{"formula": "rhombohedral AgIn", "sg": "R-3m", "case": "ε_biax = +2% in the (0001) plane", "xc": "r²SCAN+rVV10", "density of electronic states g(E) within roughly 0.2 eV on either side of the Fermi level [states/eV per atom]": 0.341}